## Si (Fd-3m), ordered substitutional alloy with N occupying 1/16 of the Si sites, charge-neutral Si15N cell with R3m symmetry, sheared on the (111) plane in the [11-2] direction, remaining stresses relaxed to zero
r2SCAN results
remark: the structure may change to another form before the highest stress; the cell distorts with no load, and only one orientation of that was followed; on a k-mesh that may miss the band edges
calculated E_LUMO − E_HOMO (shear strain = 16.6%, zero if carrier-doped by the guest): 0.00 eV
calculated E_LUMO − E_HOMO (shear strain = 20.1%, zero if carrier-doped by the guest): 0.00 eV
calculated E_LUMO − E_HOMO (shear strain = 23.6%, zero if carrier-doped by the guest): 0.00 eV
calculated E_LUMO − E_HOMO (shear strain = 27.1%, zero if carrier-doped by the guest): 0.00 eV
calculated E_LUMO − E_HOMO (shear strain = 30.6%, zero if carrier-doped by the guest): 0.00 eV
calculated E_LUMO − E_HOMO (shear strain = 34.1%, zero if carrier-doped by the guest): 0.00 eV

## AlN (P63mc), cleavage along the (11-22) plane, wurtzite, corrugated cut with the two sides interlocking by 0.31 Å, Al-terminated on one side and N-terminated on the other
r2SCAN results
remark: this cut was chosen for its relaxed work, and a flat one may break fewer bonds; on a k-mesh that may miss the band edges
calculated E_g (rigid opening δ = 0.15 Å): 4.78 eV
calculated E_g (rigid opening δ = 0.3 Å): 4.46 eV
calculated E_g (rigid opening δ = 0.45 Å): 4.05 eV
calculated E_g (rigid opening δ = 0.6 Å): 3.61 eV
calculated E_g (rigid opening δ = 0.64 Å): 3.49 eV
calculated E_g (rigid opening δ = 0.8 Å): 3.00 eV